crystal	symmetry	system	experiment	functional	incompressibility [GPa]
GeSiO4	I-4	-	-	PBEsol	26
wakefieldite (YVO4)	-	-	bulk modulus = 138 GPa	PET-OMAD-S (machine-learned potential)	133
chalcopyrite AgInS2	-	-	bulk modulus = 54.1 GPa (chalcopyrite)	PET-OMAD-S (machine-learned potential)	61
rock-salt TiN	Fm-3m	-	bulk modulus = 325 GPa (cubic)	PBEsol	302
SrMg3O4	Pm-3m, #221	-	-	PBEsol	128
antifluorite Rb2Se	Fm-3m	+1.2% biaxial strain in the (001) plane	-	PBEsol	14
Al4SbAs3	P-43m	-	-	PBEsol	67
Sr4SeO3	Pm-3m, #221	-	-	PBEsol	68